Relaxed structures from a DFT study of AlH3Cl adsorbed on Al-terminated Ni2Al3(10-11)

They can include metastable forms and reference structures, such as a clean host or a free molecule. Learned potentials proposed many of the starting structures, and made any amorphous part.

A slab (Al61ClH3Ni30), relaxed in rev-vdW-DF2 with the first 50 atoms held:
95
Lattice="11.7163 0 0 -5.5533 10.3166 0 0 0 25" pbc="T T F"
Al 5.361 1.13 6
Al 1.908 3.193 6
Al -1.546 5.256 6
Al 6.716 7.32 6
Al 3.262 9.383 6
Al 2.685 0.572 6.107
Al 8.154 1.882 6.054
Al -0.769 2.635 6.107
Al 4.7 3.946 6.054
Al 7.493 4.698 6.107
Al 1.246 6.009 6.054
Al 4.039 6.762 6.107
Al -2.208 8.072 6.054
Al 0.585 8.825 6.107
Al 6.055 10.136 6.054
Ni 9.837 0.777 7.418
Ni 6.383 2.841 7.418
Ni 2.929 4.904 7.418
Ni -0.524 6.967 7.418
Ni -3.978 9.031 7.418
Ni 7.162 0.221 7.528
Ni 3.708 2.284 7.528
Ni 0.254 4.348 7.528
Ni -3.2 6.411 7.528
Ni 5.063 8.474 7.528
Al 2.598 0.427 8.839
Al -0.856 2.49 8.839
Al 7.407 4.553 8.839
Al 3.953 6.617 8.839
Al 0.499 8.68 8.839
Al 5.391 1.179 8.892
Al 8.184 1.932 8.946
Al 1.937 3.243 8.892
Al 4.73 3.995 8.946
Al -1.517 5.306 8.892
Al 1.276 6.059 8.946
Al 6.746 7.369 8.892
Al -2.178 8.122 8.946
Al 3.292 9.433 8.892
Al 6.085 10.185 8.946
Ni 7.074 0.074 10.257
Ni 3.62 2.138 10.257
Ni 0.166 4.201 10.257
Ni -3.287 6.264 10.257
Ni 4.975 8.328 10.257
Ni 0.945 1.582 10.366
Ni 9.207 3.645 10.366
Ni 5.753 5.708 10.366
Ni 2.299 7.771 10.366
Ni -1.155 9.835 10.366
Al 8.105 1.801 11.641
Al 4.649 3.868 11.634
Al -2.254 7.988 11.647
Al 6 10.049 11.631
Al 2.603 0.444 11.703
Al -0.83 2.529 11.737
Al 7.418 4.569 11.71
Al 1.191 5.91 11.681
Al 3.967 6.63 11.7
Al 0.495 8.688 11.706
Al 5.414 1.219 11.767
Al 1.982 3.28 11.758
Al -1.494 5.366 11.757
Al 6.769 7.409 11.77
Al 3.31 9.469 11.758
Ni 9.863 0.829 13.225
Ni 0.809 1.388 13.193
Ni 9.125 3.458 13.229
Ni 5.651 5.517 13.197
Ni 2.202 7.616 13.169
Ni -1.278 9.673 13.193
Ni 6.409 2.929 13.264
Ni 2.968 5.013 13.252
Ni -0.452 7.024 13.295
Ni -3.916 9.107 13.267
Al 2.7 0.693 14.449
Al 7.968 1.604 14.402
Al 1.791 3.246 14.424
Al 4.477 3.666 14.4
Al 4.101 6.837 14.447
Al -2.335 7.813 14.423
Al 5.879 9.823 14.391
Al 5.326 1.126 14.47
Al 7.537 4.741 14.457
Al -1.528 5.237 14.498
Al 6.744 7.278 14.474
Al 0.608 8.907 14.452
Al 3.24 9.366 14.469
Al -0.826 2.496 14.586
Al 1.228 5.938 14.613
H -0.866 2.64 16.266
H -1.296 5.065 16.251
H 1.069 5.843 16.3
Al 0.188 4.198 16.446
Cl 0.748 3.816 18.46

A slab (Al61ClH3Ni30), relaxed in rev-vdW-DF2 with the first 50 atoms held:
95
Lattice="11.7163 0 0 -5.5533 10.3166 0 0 0 25" pbc="T T F"
Al 5.361 1.13 6
Al 1.908 3.193 6
Al -1.546 5.256 6
Al 6.716 7.32 6
Al 3.262 9.383 6
Al 2.685 0.572 6.107
Al 8.154 1.882 6.054
Al -0.769 2.635 6.107
Al 4.7 3.946 6.054
Al 7.493 4.698 6.107
Al 1.246 6.009 6.054
Al 4.039 6.762 6.107
Al -2.208 8.072 6.054
Al 0.585 8.825 6.107
Al 6.055 10.136 6.054
Ni 9.837 0.777 7.418
Ni 6.383 2.841 7.418
Ni 2.929 4.904 7.418
Ni -0.524 6.967 7.418
Ni -3.978 9.031 7.418
Ni 7.162 0.221 7.528
Ni 3.708 2.284 7.528
Ni 0.254 4.348 7.528
Ni -3.2 6.411 7.528
Ni 5.063 8.474 7.528
Al 2.598 0.427 8.839
Al -0.856 2.49 8.839
Al 7.407 4.553 8.839
Al 3.953 6.617 8.839
Al 0.499 8.68 8.839
Al 5.391 1.179 8.892
Al 8.184 1.932 8.946
Al 1.937 3.243 8.892
Al 4.73 3.995 8.946
Al -1.517 5.306 8.892
Al 1.276 6.059 8.946
Al 6.746 7.369 8.892
Al -2.178 8.122 8.946
Al 3.292 9.433 8.892
Al 6.085 10.185 8.946
Ni 7.074 0.074 10.257
Ni 3.62 2.138 10.257
Ni 0.166 4.201 10.257
Ni -3.287 6.264 10.257
Ni 4.975 8.328 10.257
Ni 0.945 1.582 10.366
Ni 9.207 3.645 10.366
Ni 5.753 5.708 10.366
Ni 2.299 7.771 10.366
Ni -1.155 9.835 10.366
Al 4.657 3.861 11.64
Al 1.196 5.924 11.641
Al -2.261 7.994 11.64
Al 2.607 0.451 11.709
Al 8.106 1.782 11.686
Al -0.847 2.504 11.719
Al 7.424 4.573 11.709
Al 3.967 6.642 11.711
Al 0.515 8.705 11.711
Al 5.99 10.046 11.686
Al 5.411 1.226 11.756
Al 1.974 3.285 11.755
Al -1.497 5.359 11.755
Al 6.777 7.409 11.756
Al 3.322 9.484 11.758
Ni 0.834 1.41 13.197
Ni 9.109 3.466 13.197
Ni 5.643 5.529 13.188
Ni 2.177 7.566 13.2
Ni -1.26 9.653 13.188
Ni 9.896 0.875 13.333
Ni 6.437 2.923 13.26
Ni 2.992 4.993 13.268
Ni -0.475 7.064 13.268
Ni -3.931 9.117 13.259
Al 5.371 1.105 14.447
Al 1.94 3.163 14.441
Al 4.559 3.676 14.418
Al -1.588 5.271 14.441
Al 1.055 5.688 14.41
Al 6.69 7.317 14.446
Al -2.378 7.82 14.418
Al 3.244 9.352 14.412
Al 2.732 0.632 14.459
Al -0.703 2.746 14.519
Al 7.524 4.768 14.458
Al 4.086 6.842 14.467
Al 0.634 8.904 14.467
Al 7.998 1.722 14.566
Al 5.988 9.922 14.567
H 11.474 0.011 16.215
H 8.388 1.855 16.215
H -0.931 2.365 16.213
Al 9.905 0.889 16.314
Cl 9.464 0.151 18.266

A slab (Al61ClH3Ni30), relaxed in rev-vdW-DF2 with the first 50 atoms held:
95
Lattice="11.7163 0 0 -5.5533 10.3166 0 0 0 25" pbc="T T F"
Al 5.361 1.13 6
Al 1.908 3.193 6
Al -1.546 5.256 6
Al 6.716 7.32 6
Al 3.262 9.383 6
Al 2.685 0.572 6.107
Al 8.154 1.882 6.054
Al -0.769 2.635 6.107
Al 4.7 3.946 6.054
Al 7.493 4.698 6.107
Al 1.246 6.009 6.054
Al 4.039 6.762 6.107
Al -2.208 8.072 6.054
Al 0.585 8.825 6.107
Al 6.055 10.136 6.054
Ni 9.837 0.777 7.418
Ni 6.383 2.841 7.418
Ni 2.929 4.904 7.418
Ni -0.524 6.967 7.418
Ni -3.978 9.031 7.418
Ni 7.162 0.221 7.528
Ni 3.708 2.284 7.528
Ni 0.254 4.348 7.528
Ni -3.2 6.411 7.528
Ni 5.063 8.474 7.528
Al 2.598 0.427 8.839
Al -0.856 2.49 8.839
Al 7.407 4.553 8.839
Al 3.953 6.617 8.839
Al 0.499 8.68 8.839
Al 5.391 1.179 8.892
Al 8.184 1.932 8.946
Al 1.937 3.243 8.892
Al 4.73 3.995 8.946
Al -1.517 5.306 8.892
Al 1.276 6.059 8.946
Al 6.746 7.369 8.892
Al -2.178 8.122 8.946
Al 3.292 9.433 8.892
Al 6.085 10.185 8.946
Ni 7.074 0.074 10.257
Ni 3.62 2.138 10.257
Ni 0.166 4.201 10.257
Ni -3.287 6.264 10.257
Ni 4.975 8.328 10.257
Ni 0.945 1.582 10.366
Ni 9.207 3.645 10.366
Ni 5.753 5.708 10.366
Ni 2.299 7.771 10.366
Ni -1.155 9.835 10.366
Al 8.1 1.796 11.628
Al 4.651 3.864 11.636
Al 1.19 5.932 11.634
Al 6.01 10.049 11.649
Al 2.59 0.432 11.7
Al -0.851 2.504 11.701
Al 7.431 4.59 11.733
Al 3.962 6.629 11.706
Al -2.264 7.97 11.678
Al 0.51 8.684 11.69
Al 5.41 1.214 11.751
Al 1.961 3.283 11.767
Al -1.479 5.338 11.781
Al 6.767 7.427 11.766
Al 3.315 9.472 11.771
Ni -1.248 9.685 13.148
Ni 0.817 1.42 13.202
Ni 6.403 2.882 13.207
Ni 9.072 3.459 13.193
Ni 5.68 5.523 13.225
Ni 2.201 7.577 13.199
Ni 9.905 0.853 13.271
Ni 2.953 4.997 13.264
Ni -0.495 7.077 13.257
Ni -3.899 9.081 13.301
Al 2.716 0.663 14.435
Al 7.977 1.567 14.383
Al -0.755 2.774 14.446
Al 4.514 3.668 14.393
Al 1.009 5.723 14.397
Al 0.658 8.913 14.421
Al 5.929 9.854 14.421
Al 5.337 1.114 14.461
Al 1.875 3.193 14.469
Al -1.697 5.335 14.482
Al 4.103 6.812 14.451
Al 6.782 7.272 14.524
Al 3.294 9.342 14.476
Al 7.413 4.521 14.575
Al -2.204 8.037 14.617
H 7.313 4.606 16.245
H 6.984 7.042 16.275
Al 8.399 6.085 16.596
Cl -2.117 8.312 16.881
H 8.63 5.647 18.102

A slab (Al61ClH3Ni30), relaxed in rev-vdW-DF2 with the first 50 atoms held:
95
Lattice="11.7163 0 0 -5.5533 10.3166 0 0 0 25" pbc="T T F"
Al 5.361 1.13 6
Al 1.908 3.193 6
Al -1.546 5.256 6
Al 6.716 7.32 6
Al 3.262 9.383 6
Al 2.685 0.572 6.107
Al 8.154 1.882 6.054
Al -0.769 2.635 6.107
Al 4.7 3.946 6.054
Al 7.493 4.698 6.107
Al 1.246 6.009 6.054
Al 4.039 6.762 6.107
Al -2.208 8.072 6.054
Al 0.585 8.825 6.107
Al 6.055 10.136 6.054
Ni 9.837 0.777 7.418
Ni 6.383 2.841 7.418
Ni 2.929 4.904 7.418
Ni -0.524 6.967 7.418
Ni -3.978 9.031 7.418
Ni 7.162 0.221 7.528
Ni 3.708 2.284 7.528
Ni 0.254 4.348 7.528
Ni -3.2 6.411 7.528
Ni 5.063 8.474 7.528
Al 2.598 0.427 8.839
Al -0.856 2.49 8.839
Al 7.407 4.553 8.839
Al 3.953 6.617 8.839
Al 0.499 8.68 8.839
Al 5.391 1.179 8.892
Al 8.184 1.932 8.946
Al 1.937 3.243 8.892
Al 4.73 3.995 8.946
Al -1.517 5.306 8.892
Al 1.276 6.059 8.946
Al 6.746 7.369 8.892
Al -2.178 8.122 8.946
Al 3.292 9.433 8.892
Al 6.085 10.185 8.946
Ni 7.074 0.074 10.257
Ni 3.62 2.138 10.257
Ni 0.166 4.201 10.257
Ni -3.287 6.264 10.257
Ni 4.975 8.328 10.257
Ni 0.945 1.582 10.366
Ni 9.207 3.645 10.366
Ni 5.753 5.708 10.366
Ni 2.299 7.771 10.366
Ni -1.155 9.835 10.366
Al 8.111 1.795 11.641
Al 4.639 3.878 11.636
Al -2.238 7.986 11.636
Al 5.999 10.056 11.641
Al 2.611 0.446 11.706
Al -0.838 2.519 11.718
Al 7.417 4.574 11.706
Al 1.19 5.915 11.671
Al 3.969 6.656 11.74
Al 0.525 8.713 11.74
Al 5.408 1.239 11.751
Al 1.967 3.279 11.757
Al -1.499 5.349 11.757
Al 6.79 7.412 11.751
Al 3.311 9.465 11.794
Ni 0.83 1.389 13.208
Ni 9.092 3.452 13.208
Ni 2.953 4.992 13.249
Ni 5.649 5.519 13.206
Ni -0.458 7.03 13.249
Ni 2.183 7.577 13.218
Ni -1.272 9.653 13.206
Ni 9.893 0.871 13.25
Ni 6.433 2.936 13.25
Ni -3.918 9.119 13.251
Al 5.366 1.115 14.436
Al 7.974 1.584 14.415
Al 1.857 3.205 14.444
Al 4.511 3.659 14.392
Al -1.512 5.217 14.444
Al 6.701 7.317 14.436
Al -2.37 7.77 14.392
Al 5.878 9.835 14.415
Al 2.733 0.66 14.455
Al -0.748 2.67 14.487
Al 7.549 4.782 14.455
Al 3.259 9.378 14.49
Al 1.124 5.805 14.581
Al 4.075 6.744 14.559
Al 0.553 8.848 14.559
H 1.39 6.25 16.233
H 3.749 6.651 16.218
H 0.625 8.517 16.218
Al 2.28 7.739 16.434
Cl 2.529 8.158 18.506

A slab (Al61ClH3Ni30), relaxed in rev-vdW-DF2 with the first 50 atoms held:
95
Lattice="11.7163 0 0 -5.5533 10.3166 0 0 0 25" pbc="T T F"
Al 5.361 1.13 6
Al 1.908 3.193 6
Al -1.546 5.256 6
Al 6.716 7.32 6
Al 3.262 9.383 6
Al 2.685 0.572 6.107
Al 8.154 1.882 6.054
Al -0.769 2.635 6.107
Al 4.7 3.946 6.054
Al 7.493 4.698 6.107
Al 1.246 6.009 6.054
Al 4.039 6.762 6.107
Al -2.208 8.072 6.054
Al 0.585 8.825 6.107
Al 6.055 10.136 6.054
Ni 9.837 0.777 7.418
Ni 6.383 2.841 7.418
Ni 2.929 4.904 7.418
Ni -0.524 6.967 7.418
Ni -3.978 9.031 7.418
Ni 7.162 0.221 7.528
Ni 3.708 2.284 7.528
Ni 0.254 4.348 7.528
Ni -3.2 6.411 7.528
Ni 5.063 8.474 7.528
Al 2.598 0.427 8.839
Al -0.856 2.49 8.839
Al 7.407 4.553 8.839
Al 3.953 6.617 8.839
Al 0.499 8.68 8.839
Al 5.391 1.179 8.892
Al 8.184 1.932 8.946
Al 1.937 3.243 8.892
Al 4.73 3.995 8.946
Al -1.517 5.306 8.892
Al 1.276 6.059 8.946
Al 6.746 7.369 8.892
Al -2.178 8.122 8.946
Al 3.292 9.433 8.892
Al 6.085 10.185 8.946
Ni 7.074 0.074 10.257
Ni 3.62 2.138 10.257
Ni 0.166 4.201 10.257
Ni -3.287 6.264 10.257
Ni 4.975 8.328 10.257
Ni 0.945 1.582 10.366
Ni 9.207 3.645 10.366
Ni 5.753 5.708 10.366
Ni 2.299 7.771 10.366
Ni -1.155 9.835 10.366
Al 8.103 1.794 11.634
Al -2.261 7.986 11.629
Al 6.008 10.054 11.648
Al 2.605 0.447 11.707
Al 5.418 1.223 11.744
Al -0.841 2.505 11.702
Al 4.633 3.865 11.674
Al 7.413 4.581 11.699
Al 1.201 5.915 11.672
Al 3.955 6.617 11.74
Al 0.523 8.708 11.707
Al 1.963 3.289 11.807
Al -1.497 5.349 11.751
Al 6.777 7.412 11.757
Al 3.317 9.482 11.751
Ni 9.096 3.469 13.15
Ni 6.448 2.91 13.23
Ni 5.647 5.534 13.199
Ni -0.502 7.058 13.217
Ni 2.197 7.596 13.189
Ni -1.259 9.647 13.151
Ni 9.889 0.872 13.263
Ni 0.827 1.384 13.251
Ni -3.926 9.121 13.267
Ni 2.981 4.97 13.471
Al 5.39 1.07 14.427
Al 8.015 1.67 14.427
Al -0.752 2.744 14.443
Al -1.591 5.249 14.447
Al 6.767 7.275 14.444
Al -2.343 7.833 14.419
Al 3.172 9.425 14.433
Al 5.84 9.789 14.411
Al 2.776 0.631 14.453
Al 4.674 3.649 14.508
Al 7.526 4.734 14.454
Al 1 5.848 14.491
Al 4.122 6.924 14.521
Al 0.586 8.84 14.473
Al 1.881 3.117 14.562
Al 2.902 5.048 16.062
H 1.41 5.893 16.245
H 3.751 6.556 16.212
H 2.017 3.558 16.308
Cl 4.765 4.011 16.931
